With MACE-MPA-0 (machine-learned potential), we obtain for a titanium dopant on a hafnium site in HfNbCN (space group R3m) (site fraction 1/7) a substitutional energy of 0.30 eV.